Simulation summary

Calculations on the band of the rock of CH3 bonded to Sn (the higher in wavenumber of 2 such; 3 modes per cell) at the reacting site before the step O-SnMe3* + H2O → O-SnMe2(OH)* + CH4 (earlier: SnMe4 binds at O-H and loses Me as CH4) on amorphous InGaZnO4 slab bearing 6.9 OH per square nanometer of surface (computational cell 1.2 nm² in area) with DFT (PBEsol) (remark: not checked against measurements; one small patch, and a learned potential made the glass) yield an infrared intensity (per cell, field normal to the surface) of 24 km/mol.